First-principles data

r2SCAN+rVV10 gives a C atom (bonded to 3 H and N; one of 6 alike) of intact adsorbed HfCp(NMe2)3 on hydroxylated monoclinic ZrO2(-111), with 4.5 bridging OH per nm² (coverage 0.75 per nm²) (remark: partly dissociated, with a bond stretched by over 18%; at best metastable, as a reacted form is lower; a bond of the surface opens) a C-H bond distance of 1.09 Å, a C-N bond distance of 1.47 Å and a z coordinate relative to the highest non-hydrogen atom of the slab without adsorbate of 1.3 Å.
r2SCAN+rVV10 gives a C atom (in C12H21O5Ti; bonded to 3 H and C; C-C 1.51 Å; one of 4 alike) of the adsorbed product of the step O-Ti(C5Me5)(OMe)2* + O3 → O-Ti(OMe)2(C5Me5O3)* (earlier: Ti(C5Me5)(OMe)3 binds at O-H and loses OMe as MeOH) on α-cristobalite SiO2(101) with 4.9 Q³ silanols/nm² (coverage 0.61 per nm²) (remark: the product may have lower forms) a C-H bond distance of 1.09 Å and a z coordinate relative to the highest non-hydrogen atom of the slab without adsorbate of 1.3 Å.
r2SCAN+rVV10 gives a C atom (in CH3; bonded to 3 H, and to Ge of the surface) of the adsorbed product of the step AlMe3 → AlMe2* + Me* on bare Ge(100) in the p(2×2) buckled-dimer reconstruction (coverage 0.78 per nm²) (remark: the product may have lower forms) a C-H bond distance of 1.09 Å, an adsorbate–substrate bond distance d(C–Ge) of 1.97 Å and a z coordinate relative to the highest non-hydrogen atom of the slab without adsorbate of 1.4 Å.
r2SCAN+rVV10 predicts that a C atom (bonded to H and 2 C, and to Ru of the surface; one of 3 alike) of intact adsorbed CoCp2 on clean RuAl(110) slab (coverage 1.00 per nm²) (remark: partly dissociated, with a bond stretched by over 18%; may be in another magnetic state; at best metastable, as a reacted form is lower) has a C-H bond distance of 1.09 Å, a shortest C–C bond length of 1.46 Å, a maximum C–C bond length of 1.47 Å, an adsorbate–substrate bond distance d(C–Ru) of 2.18 Å and a z coordinate relative to the highest non-hydrogen atom of the slab without adsorbate of 2.3 Å.